DFT results

Compound & Symmetry & System & Theory & Distance from the B atom to its nearest neighbour, Zn (charge -1) [Å] & Displacement of the B atom from the lattice site (charge -1) [Å] & Distance from the B atom to its nearest neighbour, Zn (charge -2) [Å] & Displacement of the B atom from the lattice site (charge -2) [Å] \\
\hline
Zn$_{4}$SeS$_{3}$ & P$\bar{4}$3m & B$_{\mathrm{Se}}$, an ordered alloy & HSE06 & 2.10 & 0.00 & 2.03 & 0.01 \\